Relaxed structures from a DFT study of an O vacancy holding one H in amorphous In-Hf-Zn oxide (In:Hf:Zn = 3:1:2)

They can include metastable forms and reference structures, such as a clean host or a free molecule. Learned potentials proposed many of the starting structures, and made any amorphous part.

A periodic cell (HHf10In30O84Zn20, charge +1), relaxed in HSE06:
145
Lattice="12.2114 0 0 0 12.2114 0 0 0 12.2114" pbc="T T T"
O 1.26 8.81 0.025
O 0.851 11.843 0.148
O 3.855 10.497 0.283
O 3.984 1.439 0.393
O 8.907 5.16 0.43
Zn 7.41 10.09 0.626
Zn 5.032 12.01 0.612
O 7.439 2.675 0.842
In 9.232 7.63 0.821
In 1.901 1.311 0.935
O 9.29 9.781 0.934
Zn 7.962 0.741 0.961
O 2.09 6.397 0.971
In 5.944 6.649 0.972
Zn 10.731 1.849 1.052
O 11.732 5.165 1.159
In 0.229 7.275 1.167
Zn 4.885 9.138 1.194
Hf 5.418 2.676 1.339
In 1.9 10.378 1.26
O 2.392 3.423 1.458
O 6.213 4.711 1.748
O 6.014 0.813 2.019
Zn 0.524 3.865 2.017
O 0.177 1.861 2.097
O 7.626 7.28 2.186
In 8.436 4.184 2.269
O 10.881 7.973 2.28
In 3.362 7.151 2.449
O 6.372 9.868 2.411
O 8.553 11.909 2.551
O 2.228 11.993 2.557
O 9.834 2.656 2.709
O 1.959 8.77 2.765
Zn 9.76 10.283 2.797
O 4.855 2.888 3.327
O 3.828 5.426 3.454
In 6.758 11.604 3.571
In 2.814 3.551 3.716
O 9.787 5.373 3.694
In 0.51 0.506 3.83
Zn 9.616 0.88 3.826
Zn 5.638 4.792 3.787
Hf 7.07 8.394 3.847
O 10.983 11.441 3.779
O 0.758 4.414 3.95
O 4.978 7.974 3.885
O 7.394 3.907 4.161
In 10.559 7.373 4.184
H 4.523 8.83 4.226
O 9.044 8.919 4.209
In 11.056 3.62 4.261
Zn 3.3 12.071 4.378
O 2.196 1.647 4.476
In 6.214 2.082 4.736
O 5.229 0.12 4.769
Hf 1.839 9.057 4.834
O 3.692 9.951 4.825
O 7.906 0.838 4.897
O 11.172 1.623 5.013
O 2.208 7.005 4.97
O 1.233 11.051 5.124
Zn 4.121 6.615 5.24
O 11.971 8.627 5.164
O 6.88 9.9 5.263
In 8.533 5.221 5.406
O 7.393 7.164 5.49
Zn 11.355 10.616 5.513
O 3.09 3.91 5.839
O 5.501 5.327 5.82
O 10.179 3.934 6.141
In 1.464 5.306 6.067
O 9.872 6.987 6.139
In 5.119 10.418 6.304
In 2.191 2.11 6.62
O 4.896 7.87 6.645
Hf 8.704 8.648 6.59
O 3.326 0.275 6.732
O 5.983 2.5 6.719
O 0.56 3.471 6.666
O 9.366 10.677 6.667
In 8.161 0.133 6.837
O 1.917 8.856 6.952
Hf 11.292 2.14 7.125
Zn 4.554 4.003 7.136
O 0.63 0.876 7.298
In 12.088 8.232 7.331
O 8.104 5.108 7.445
O 0.016 6.089 7.445
Hf 6.31 6.448 7.36
O 11.992 10.422 7.393
In 1.758 11.187 7.411
O 9.194 1.73 7.647
O 6.353 11.665 7.606
O 2.708 6.188 7.797
In 4.908 1.028 7.87
In 10.37 5.118 7.882
O 3.899 10.125 7.978
O 7.511 8.018 8.09
Hf 3.521 8.067 8.087
O 10.112 8.681 8.117
In 7.427 3.2 8.233
O 3.571 2.6 8.442
O 5.781 4.699 8.53
In 10.462 10.917 8.689
O 11.141 3.254 8.826
O 5.258 7.172 9.051
O 6.531 1.583 9.271
In 1.291 5.985 9.299
O 0.356 7.868 9.437
O 11.301 0.544 9.491
O 8.679 11.788 9.461
O 1.769 10.998 9.598
O 10.235 5.825 9.783
O 6.013 9.968 9.886
Hf 6.748 11.862 9.867
O 4.561 0.186 9.98
In 10.417 7.92 10.047
O 8.48 3.364 10.064
Zn 4.824 5.374 10.102
O 3.171 8.515 10.087
In 3.8 10.488 10.144
In 9.715 1.681 10.16
Zn 0.259 2.944 10.213
Hf 6.718 8.119 10.189
Zn 0.735 0.183 10.479
In 3.852 2.143 10.519
Zn 0.799 9.494 10.454
O 11.03 9.983 10.52
O 3.036 5.68 10.704
O 0.551 4.816 10.819
O 1.748 1.96 10.944
O 8.554 8.086 10.959
O 6.403 6.088 11.203
O 5.174 3.501 11.527
In 7.285 4.178 11.495
O 10.912 2.936 11.615
Hf 10.746 4.972 11.6
Zn 2.744 7.485 11.618
O 10.942 7.107 11.923
Zn 10.219 10.999 11.9
O 6.838 11.756 11.919
O 9.681 0.605 12.139
O 6.274 8.611 12.146
Zn 2.167 4.687 12.154
